crystal & symmetry & functional & result \\
\hline
half-Heusler TiIrAs & F-43m & MACE-MPA-0 (machine-learned potential) & Voigt–Reuss–Hill shear modulus 42.71 GPa; Hill-averaged Young's modulus 119.4 GPa; elastic constant C11 256.4 GPa; elastic constant C12 165.0 GPa; elastic constant C44 40.82 GPa; ν_VRH 0.398 \\
Ga6N5As & P31m & DFT (PBEsol) & V/N 12.8 Å³/atom \\